DFT results

SrMgPdGe2 [#119], Cd_Pd defect, sublattice concentration 1/5 by WC => density of states within about 0.4 eV of the Fermi level 0.285 states/eV per atom
Ir3Ni5Si8 [#8], Pt_Ir defect (6-fold site), sublattice concentration 1/6 by PBEsol => density of states within about 0.4 eV of the Fermi level 0.245 states/eV per atom
HfTi4Mo3Si8 [Pmm2] by r2SCAN+D3(BJ) => density of states within about 0.4 eV of the Fermi level 0.515 states/eV per atom
CaRhSi [P4/nmm], Ni substituting for Si, 1 in 8 by HSE06 => density of states within about 0.4 eV of the Fermi level 0.344 states/eV per atom
RuFeCoGa [F-43m], Zn substituting for Co, 25% Zn by r2SCAN+SOC => density of states within about 0.4 eV of the Fermi level 0.356 states/eV per atom, net spin moment of the cell 17.75 μB, largest spin moment on one atom 3.046 μB, largest orbital moment on one atom, in size 0.052 μB
Ba7Bi3O2 [#139], N_i× defect, 24 atoms per supercell by r²SCAN => density of states within about 0.4 eV of the Fermi level 0.327 states/eV per atom
Sc3PTe [#2], O_i× defect, 30 atoms per supercell by r²SCAN => density of states within about 0.4 eV of the Fermi level 0.703 states/eV per atom
Ni3Cu3Al2 [#160] by LDA => density of states within about 0.4 eV of the Fermi level 0.536 states/eV per atom
TaWV2S8 [P-6m2] by LDA => density of states within about 0.4 eV of the Fermi level 0.514 states/eV per atom, spin polarisation near the Fermi level -5.37 %, largest spin moment on one atom 0.533 μB
NbCo2Ni [#166] by PBEsol => density of states within about 0.4 eV of the Fermi level 0.825 states/eV per atom, spin polarisation near the Fermi level -11.12 %, shear modulus (Hill average) 121.2 GPa, Young's modulus (Hill average) 312.2 GPa, elastic constant C11 417.8 GPa, elastic constant C12 168.9 GPa
TiMoAlN [#164] by HISS => density of states within about 0.4 eV of the Fermi level 0.441 states/eV per atom
WRh3 [#194], Ga_W defect, 16.7% Ga substitution by PBEsol => density of states within about 0.4 eV of the Fermi level 0.692 states/eV per atom
Zr2MoRh [#123], Nb_Mo defect, sublattice concentration 1/8 by PBEsol => density of states within about 0.4 eV of the Fermi level 0.814 states/eV per atom
Ba2VS4 [#11], Cr_V defect, sublattice concentration 1/4 by HSE06 => density of states within about 0.4 eV of the Fermi level 0.001 states/eV per atom, net spin moment of the cell 5 μB, largest spin moment on one atom 2.015 μB
NiAs-type TiSe, Ca_Ti defect, sublattice concentration 1/18 by PBEsol => density of states within about 0.4 eV of the Fermi level 0.672 states/eV per atom
Cu3AsS4 [#215] by HSEsol (remark: doubtful: the average over energy may be far from the value at the Fermi level itself, and can even change the other way) => density of states within about 0.4 eV of the Fermi level 0.125 states/eV per atom